DFT results

Compound & Space group & System & Theory & Remark & Result \\
\hline
wurtzite aluminium nitride & P6$_{3}$mc, No. 186 & calcium-for-aluminum substitution complexed with a gallium-for-aluminum substitution, charge +1, spin 1, about C1 symmetry, nucleus: N with 3 Al at 1.91 to 1.94 Å and 1 Ca at 2.23 Å, 3.75 Å from the atom with the most spin & HSE06 hybrid DFT & - & ¹⁴N isotropic hyperfine coupling constant 11.2 MHz; ¹⁴N anisotropic hyperfine constant b (A∥ = a + 2b) 17.9 MHz; C$_{Q}$(¹⁴N) 5.24 MHz; quadrupole asymmetry parameter 0.02; Voronoi spin population of the atom 0.755 electrons; net s-electron spin within the atom's projector augmented-wave sphere 0.018 electrons \\
Bi_6 cluster on monolayer MoTe$_{2}$ & - & unreacted with the surface & rev-vdW-DF2 & the same calculation in r2SCAN+rVV10 missed its lab check; the flat form isn't level & energy of the non-flat (heaped or upright) geometry referenced to the flat-lying geometry -1.57 eV \\
short-circuited Pt(111)/wurtzite Al$_{0.67}$Sc$_{0.33}$N(0001)/Pt(111) capacitor & - & 8 cation planes thick, ordered alloy with zigzag chains of the rarer cation, fcc Pt strained to fit the film, single domain, with 1/3 F added for each outermost cation at its top interface, polarized toward the top interface & PBEsol with a finer k-mesh on r²SCAN+rVV10 geometries & the same calculation in HSE06 missed its lab check & E$_{C}$ − E$_{F}$ at the interface that the polarisation points away from 1.43 eV; Schottky barrier for electrons Φ$_{Bn}$ (P toward the contact) 0.71 eV; Φ$_{p}$ (P pointing away from the interface) 1.16 eV; Φ$_{p}$ (P pointing toward the interface) 1.88 eV \\
non-crystalline SiOₓ of composition x = 1.75 (Si$_{40}$O$_{70}$ cell) & - & one He atom, at one cell's lowest site, centred 3.12 Å from the nearest atom of the undisturbed glass, closest contact He to O 3.12 Å & r²SCAN+rVV10 & not checked against measurements; the glass is a bond-switching model; a structure isn't fully relaxed & E$_{sol}$ (vs. free gas, < 0 if bound) -0.04 eV; zero-point energy correction to the solution energy 0.01 eV \\
orthorhombic Hf0.5Zr0.5O2(100) on amorphous SiO2 & - & Si atom (bonded to 1 H at 1.57 Å, 2 O at 1.61 to 1.67 Å and 1 Zr at 2.83 Å; bonded to the added H; 0.2 Å into the amorphous SiO2 from the interface) at an O vacancy with added H (charge -1; 0.3 Å into the amorphous SiO2 from the interface) in a stack & HSE06 ΔSCF & atoms' shifts narrowly missed their lab check; one small model of the interface; the alloy is an ordered stand-in; atoms move off their sites; the frozen core made Si's shifts 12% too large in test molecules & core-level shift (CLS) of Si 2p from its mean binding energy inside the pristine (defect-free) amorphous SiO$_{2}$ -2.33 eV \\
intermediate in the aqueous cleavage of the Ge-O bond of GeH$_{2}$(SiH$_{3}$)-OH (a cluster model of SiGe) by water & - & 3 further explicit waters, in pure water, associative path; at this point: adduct & ωB97M-V/SMD//B3LYP-D4 & - & Ge–O(leaving group) Wiberg bond index 0.34; central Ge atomic charge (IAO) 0.60 e; q$_{IAO}$(leaving O) -0.72 e \\
metal-ferroelectric-metal stack of (111)-oriented Pca2_1 Hf$_{0.5}$Zr$_{0.5}$O$_{2}$ and Ir(111) electrodes at zero bias & - & 6 cation planes thick, ordered alloy, fcc Ir strained to fit the film, abrupt single-domain model, polarization counted from cubic fluorite, with 1/2 N added for each outermost cation at its top interface, at the bottom electrode & r²SCAN+rVV10 & this method missed its lab check; includes any change in the interface's bonding & n-type SBH difference between polarization states (away from minus toward the electrode) -0.17 eV; effective screening length λ -0.026 Å \\
P42/mnm SnO$_{2}$ with [I_O] = 1.1×10²¹ cm⁻³ (2.08% of O sites) & - & periodic array of neutral dopants, at the undoped r2SCAN lattice, site symmetry m, no spin-orbit coupling & r2SCAN meta-GGA & the same calculation in HSE06 missed its lab check; another form is close in energy, and other methods may prefer it & optical effective mass along the c axis (undoped host, rigid bands, same electron concentration) 0.356 m0; in-plane (⊥ c) electron optical mass for the rigid-band host at equal carrier concentration 0.435 m0 \\